Computed values

r²SCAN+rVV10 gives HfCp(NMe2)3 adsorbed on TiN(111), with a full layer of O in the places of the next N, and H on one O in three (coverage 0.62 per nm², reacted: HfC11H24N3 (with H from the surface, unbound)) (remark: not checked against measurements; an idealized termination; other products may be lower) a reactive chemisorption energy, gas-phase reference (negative = exothermic) of -1.85 eV. B2GP-PLYP-D3(BJ)//ωB97X-D3(BJ) gives the dissociation of gaseous SbCl3(PH3) into SbCl3 and PH3 (remark: not checked against measurements) a ΔE_diss(0 K) of 0.20 eV. HSE06 on r²SCAN geometries gives the Mg recoil in MgO in Fm-3m (184-atom simulation box at 0 K, one trajectory at recoil energy 61.6 eV, 6 bonded O neighbours, knock-on along [0.39 -0.47 -1] at 32° to the direction towards one of them, O atom 1.8 Å forward along the recoil axis and 1.1 Å off it) (remark: not checked against measurements) a stored energy E_stored of the displacement damage after structural relaxation of 9.29 eV. ωB97M-V/C-PCM//B3LYP-D4 gives the aqueous cleavage of the Si-N bond of Si(NHSiH3)(OSiH3)(OH)-NHSiH3 (a cluster model of silicon oxynitride) by water (helped by H3PO4) (3 further explicit waters, etchant at 1 mol/L, associative path) (remark: this method missed its lab check) a Gibbs free energy of the reactant complex relative to the separated reactants at 25 °C of 36.3 kJ/mol, a Gibbs energy of activation Δ‡G for TS1 measured from the isolated reactants (formation of the Si-O bond, 25 °C) of 56.2 kJ/mol, a free energy of intermediate 1 (adduct) at 25 °C with respect to the separated reactants of 42.7 kJ/mol, a Gibbs free energy of the second intermediate (adduct) relative to the separated reactants at 25 °C of 31.7 kJ/mol, a G(TS3, Si-N breaking) − ΣG(isolated reactants) at 25 °C of 43.5 kJ/mol and a G_rel of the product complex (25 °C, reference: infinitely separated reactants) of -24.6 kJ/mol. r²SCAN+rVV10 gives an Ag_5 cluster adsorbed on the α-cristobalite SiO2(101) surface at a coverage of 4.9 single silanols/nm² (most stable of the structures adsorbed flat) (remark: the flat form isn't level) a minimum intra-cluster Ag-Ag bond length of 2.66 Å, a shortest adsorbate–H(surface) distance of 2.33 Å, a sum of the Bader charges of the cluster atoms of 0.15 e, a total Hirshfeld spin moment of the cluster of 0.8 μB and a metal–support adhesion energy of the whole cluster, with the free cluster held in its adsorbed shape (positive if bound) of 1.41 eV. r2SCAN gives N on O's site in alpha-Al2O3 in R-3c (charge +5, N relaxed off the site, like an interstitial beside a vacancy) an off-center displacement of N of 1.49 Å. r²SCAN molecular dynamics gives one impact of a neutral 25 eV Ar atom on rearranged a-Si3N4 slab with NH2 and NH species (incident along the normal, on a line that passes 1.32 Å from N 3.1 Å below the top and 1.86 Å from N 2.8 Å below the top, slab at 0 K, depths below the host's highest atom, negative above it) (remark: one trajectory, not a mean; a learned potential made the glass) an E_kin of the projectile at 1.2 fs of 25.03 eV, an E_kin of the projectile at 7.1 fs of 25.03 eV, an E_kin of the projectile at 13 fs of 24.91 eV, an E_kin of the projectile at 19 fs of 23.97 eV, an E_kin of the projectile at 25.2 fs of 19.78 eV and an E_kin of the projectile at 33.8 fs of 7.11 eV. r2SCAN predicts that Co on Si's site in zinc-blende SiGe in F-43m (an ordered alloy, net spin 2 μB at charge -1 and 3 μB at charge -2) has a mass-weighted structural difference ΔQ = (Σ mi ΔR_i²)^½ between charge states -1 and -2 of 1.78 amu^½ Å and a largest atomic displacement between the -1 and -2 charge states of 0.07 Å. PBE0-D3(BJ)//ωB97X-D3(BJ) gives gaseous Ta(NEt2)⁺ (quartet, rearranged, cation of: (diethylamido)tantalum) (remark: the doublet is spin-contaminated, so the true gap may differ much; a ground state's spin is unsure) a ΔE_elec (doublet − quartet) of 0.29 eV. B2GP-PLYP-D3(BJ)//ωB97X-D3(BJ) gives the gas-phase dissociative electron attachment e⁻ + CF3CF2CH3 → CH3CF2CF2⁻ (as loosely held pieces) + F (parent molecule: 1,1,1,2,2-pentafluoropropane) (remark: not checked against measurements) a thermodynamic threshold energy at 0 K of 3.73 eV. rev-vdW-DF2//r²SCAN+rVV10 gives the reaction Si-H* + Ru(chd)(CO)3 → Si-Ru(CO)3(chd·H)* (Ru(chd)(CO)3 = tricarbonyl(1,3-cyclohexadiene)ruthenium) on Si(100)-(2×1), with one H on each dimer atom (1.18 nm² cell) (remark: not checked against measurements) a reaction energy from the separated reactants to the adsorbed products of -0.09 eV. r²SCAN-D4//ωB97X-D3(BJ) gives electron-impact ion-pair formation from gas-phase SiBr3I giving SiBr2I⁺ and Br⁻ (remark: not checked against measurements) a thermodynamic threshold energy at 0 K of 7.82 eV.